Calculated properties

crystal & case & method & remark & result \\
\hline
second TS of Si-N bond scission by H₃PO₄ in aqueous solution (SiF₃-NHSiH₃ cluster model of silicon nitride) & 3 further explicit waters, etchant at 1 mol/L, associative path; at this point: H transfer & ωB97M-V/SMD//B3LYP-D4 & - & Wiberg index of the scissile Si–N bond to the leaving group 0.64; intrinsic atomic orbital partial charge on the central silicon atom 1.99 e; IAO atomic charge on the departing N atom -1.10 e \\
dissociation step *Al(CH₂CHCH₂)(C₂H₅)₂ → *Al(CH₂CHCH₂)(C₂H₅) + *C₂H₅ on the (110) facet of CoAl terminated by both Al and Co & - & RPBE//rev-vdW-DF2 & a bond is so stretched that an adsorbate may be little more than its pieces; close to its periodic image, so may depend on the cell's size; the barrier may be far too high, as the path may not begin at the reactant's lowest pose; the path may not begin at the reactant's pose & forward barrier Ea,fwd, referenced to the adsorbed reactant 0.72 eV \\
pseudomorphic Ru/Au(111) & 2 atomic layers thick & r²SCAN+rVV10 & - & E_vac − EF 4.67 eV; shortest distance between the first layer and substrate Au atoms 2.82 Å; Bader charge q per atom, first atomic layer 0.18 e; layer-resolved Hirshfeld spin moment per atom of the top layer, absolute value 0.00 μ_B; d-band center of the top layer relative to the Fermi level -1.57 eV \\
rutile-phase TiO₂ & (101) film at +3% biaxial strain, space group P1, the ideal rutile cell's axes, single domain at 0 K and fixed strain & DFT (LDA) & the same calculation in r2SCAN+rVV10 missed its lab check; seems to include a switch that may be irreversible; undoped rutile TiO2 comes out much too soft & out-of-plane dielectric constant between fields of ±1 MV/cm 346; electric-field-induced polarisation at 1 MV/cm along the stiffer of the two film-normal directions 30.39 μC/cm2; stored energy density U (E = 1 MV/cm, out of plane, stiffer polarity) 10.48 J/cm³ \\
gaseous GeCl3(NMe2) & name: trichloro(dimethylamino)germane & binary-encounter-Bethe (BEB) theory on Hartree-Fock orbitals with an ωB97M-V threshold & not checked against measurements & kiz (Maxwellian, Te = 2 eV) 3.2e-16 m³/s; kiz (Maxwellian, Te = 3 eV) 2.9e-15 m³/s; kiz (Maxwellian, Te = 5 eV) 2.1e-14 m³/s; kiz (Maxwellian, Te = 10 eV) 1.2e-13 m³/s \\
cubic indium(III) oxide & point defect Rh_In, global-minimum configuration found for each charge state & DD-r²SCAN & not checked against measurements & double donor level (2+/+) above Ev 0.77 eV; pressure derivative of the (+2/+1) level position above the valence-band maximum -15 meV/GPa; shift per unit pressure of the (+2/+1) trap depth measured from the conduction band edge, EC − ET 51 meV/GPa \\
α-cristobalite SiO₂(101) surface with 4.9 single silanols/nm² & etch step (*O)3Ti(OH) + HCl(g) → (*O)3TiCl + H2O(g) (HCl replacing OH; Ti in place of the reacting Si atom), simulation cell of 1.63 nm² & RPBE//r²SCAN+rVV10 & not checked against measurements & adsorption energy E_ads before reaction (negative = exothermic) -0.16 eV; overall reaction energy (isolated reactants to isolated products) -0.30 eV; final-state energy relative to the separated reactants (products still adsorbed) -0.60 eV; desorption energy of the gas-phase product 0.30 eV \\
aqueous equilibrium [Cr(H2O)6]³⁺ + C2H4O7P2⁴⁻ ⇌ [Cr(C2H4O7P2)(H2O)4]⁻ + 2 H2O & ligand, in any protonation state: 1-hydroxyethane-1,1-diphosphonate & LC-ωPBE-D3(BJ)/SMD//B3LYP-D4 with no outer waters & the same calculation in ωB97M-V/SMD missed its lab check; the method's mean absolute error on like measurements is 8.8 log units & log10 K_assoc at T = 25 °C 52.6 \\